Calculated properties

We ran HSE12s on a (100)-oriented KAu$_3$Sn$_3$ surface (Pmmn) (11.6 Å thick) and found that its work function φ is 3.9 eV.
When a (101)-oriented film of Pt$_4$Au (around 10 Å thick, {531} surface in the parent cubic setting) is calculated with HSE06, the work function φ is 5.2 eV.
We ran PBEsol on a (010)-oriented Mg$_4$CuIn surface (C2/c) (12.4 Å thick) and found that its work function φ is 3.8 eV.
When the (101) surface of MgCo5Ga4 (P4/mmm) (11.2 Å film) is calculated with GAM, the work function φ is 3.8 eV.
When a (010)-oriented LaY$_2$RhPd$_2$Sn$_3$ surface (Amm2) (6.5 Å thick) is calculated with HSE06, the work function φ is 3.2 eV.
We ran r²SCAN+rVV10 on the (11-20) surface of Sc2SiS (R-3m) (7.4 Å film) and found that its work function φ is 4.0 eV.
When a (11$\bar{2}$0)-oriented CaYS$_2$ surface (P6$_3$/mmc) (5.8 Å thick) is calculated with LDA, the work function φ is 2.9 eV.
When a (110)-oriented Nb$_3$Ni$_2$ surface (I4/mmm) (4.5 Å thick) is calculated with HSE06, the work function φ is 4.4 eV.
We ran r²SCAN+rVV10+SOC on the (110) surface of TaPtZn2 (P4mm) (4.0 Å film) and found that its work function φ is 4.5 eV.
When the (100) surface of TiCoAl (I4mm) (7.0 Å film) is calculated with PBEsol, the work function φ is 3.9 eV.
We ran vdW-DF3-opt2 on a (001)-oriented BaRh$_4$Sn$_6$ surface (I$\bar{4}$2m) (14.4 Å thick) and found that its work function φ is 4.3 eV.
When the (100) surface of Ti4NbGa3 (I4/mmm) (10.9 Å film) is calculated with vdW-DF2, the work function φ is 4.7 eV.
When a (110)-oriented TiMn$_2$Sb surface (Fm$\bar{3}$m) (4.2 Å thick) is calculated with BEEF-vdW (remark: doubtful), the work function φ is 4.2 eV.
When a (100) film of Co2N (about 8 Å thick) is calculated with PBEsol, the work function φ is 4.6 eV.
We ran PBEsol on a (110)-oriented AgCu$_4$ surface (P4/mmm) (7.6 Å thick) and found that its work function φ is 4.6 eV.
When a (001)-oriented Ti$_4$Mo surface (P2$_1$/m) (8.0 Å thick) is calculated with r²SCAN+SOC, the work function φ is 3.3 eV.